4H-silicon carbide in P6_3mc, No. 186, As_Si-Be_Si associate, 4H polytype, charge -1, on the Si site with 4 C at 1.89 to 1.90 Å, atom: C with 2 Si at 1.86 Å, 1 As at 1.88 Å and 1 Be at 1.91 Å, 1.9 Å from the defect
functional: PBEsol ΔSCF on r²SCAN geometries
remark: such values missed their lab check
C 1s core-level shift relative to the same site in the perfect crystal: -0.49 eV
ΔE_B(C 1s) relative to the perfect-crystal C site average: -0.47 eV

4H-SiC/SiO2 heterostructure formed on the polar faces (model no. 3), C atom (bonded to 1 P at 1.92 Å and 3 Si at 1.92 to 1.95 Å; bonded to the added P; 1.2 Å into the 4H-SiC from the interface at the Si face (0001) of 4H-SiC) at a Si dangling bond (backed by three C) with P in place of the Si (charge 0; 0.5 Å into the 4H-SiC from the interface at the Si face (0001) of 4H-SiC) in a stack
functional: HSE06 ΔSCF
remark: atoms' shifts narrowly missed their lab check; one small model of the interface
C 1s binding energy shift with respect to the average in the interior of defect-free 4H-SiC: 0.74 eV

O(2×2)/Ru(0001) surface with hcp-site O at 1/4 ML coverage, C atom (in C6H18HfN3; bonded to 3 H and N; one of 6 alike) of the adsorbed product of the step Hf(NMe2)4 → Hf(NMe2)3* + NMe2*, coverage = 0.99/nm2
functional: r²SCAN ΔSCF on r²SCAN+rVV10 geometries
remark: not checked against measurements; the product may have lower forms
core-level C 1s binding-energy shift (relative to C bonded to 3 H and N in gaseous Hf(NMe2)4, a mean over 8 such atoms, after adding the adsorbate-free surface's work function): -0.50 eV
initial-state part of the C 1s shift (relative to C bonded to 3 H and N in gaseous Hf(NMe2)4, a mean over 8 such atoms, after adding the adsorbate-free surface's work function): 1.40 eV
final-state (screening) part of the C 1s shift (relative to C bonded to 3 H and N in gaseous Hf(NMe2)4, a mean over 8 such atoms, after adding the adsorbate-free surface's work function): -1.90 eV

(101)-oriented α-cristobalite SiO2 with a single-silanol surface concentration of 4.9 × 10¹⁴ cm⁻², C atom (in C8H19MoN2S; bonded to N and 3 C; one of 2 alike) of the adsorbed product of the step O-Mo(NtBu)2(NMe2)* + H2S → O-Mo(NtBu)2(SH)* + HNMe2 (earlier: Mo(NtBu)2(NMe2)2 binds at O-H and loses NMe2 as HNMe2), coverage = 0.61/nm2
functional: HSE06 ΔSCF on r²SCAN+rVV10 geometries
remark: not checked against measurements; the product may have lower forms
core-level C 1s binding-energy shift (relative to C bonded to N and 3 C in gaseous Mo(NtBu)2(NMe2)2): 0.32 eV

hydroxylated α-Al2O3(0001), with 15.3 bridging OH per nm², C atom (in C5H5Co; bonded to H, 2 C and Co; one of 5 alike) of the adsorbed product of the step O-H* + CoCp2 → O-Co(C5H5)* + CpH, coverage 0.73 per nm²
functional: HSE06 ΔSCF on r²SCAN+rVV10 geometries
remark: not checked against measurements; the program warned about the relaxation's electronic state; the product may have lower forms
C 1s XPS peak shift in binding energy, referenced to C with 4 bonded H neighbours in CH4 vapour: -2.35 eV

GaAs(100)-(2×2), ending in As dimers with one H each, C atom (in C5H16NSi, which has no bond to the surface; bonded to 3 H and Si; C-Si 1.86 Å) of reacted SiMe3(NMe2) (turned into C5H16NSi (with H from the slab, with no bond to the surface)), coverage = 0.78/nm2
functional: r²SCAN ΔSCF on r²SCAN+rVV10 geometries
remark: not checked against measurements; other products may be lower
C 1s core-electron binding energy (CEBE) relative to that of C with 3 H and one Si as bonded neighbours in the free Me3SiNMe2 molecule: 1.19 eV
C 1s core-level shift in the initial-state approximation, referenced to C bonded to 3 H and Si in gaseous Me3SiNMe2: 2.21 eV
core-hole screening contribution to the C 1s BE shift with respect to C bonded to 3 H and one Si in the free Me3SiNMe2 molecule: -1.02 eV

clean GaN(10-10) surface, C atom (in C2H7Si; bonded to 3 H and Si; one of 2 alike) of reacted SiHMe3 (split into C2H7Si (on N) and CH3 (on Ga)), coverage = 1.01/nm2
functional: PBEsol ΔSCF on r²SCAN+rVV10 geometries
remark: not checked against measurements; other products may be lower
core-level C 1s binding-energy shift (relative to C bonded to 3 H and Si in gaseous SiHMe3): -0.66 eV

2×1-reconstructed Si(100) slab with both atoms of every dimer singly H-terminated, C atom (in C13H17HfO; bonded to 3 H and C; 6.1 Å above the adsorbate-free surface's top heavy atom) of the adsorbed product of the step Si-H* + Hf(MeCp)2Me(OMe) → Si-Hf(MeCp)2(OMe)* + CH4, coverage = 0.85/nm2
functional: PBEsol ΔSCF on r²SCAN+rVV10 geometries
remark: not checked against measurements; the product may have lower forms
core-level C 1s binding-energy shift (relative to C bonded to 3 H and C in gaseous Hf(MeCp)2Me(OMe)): 0.14 eV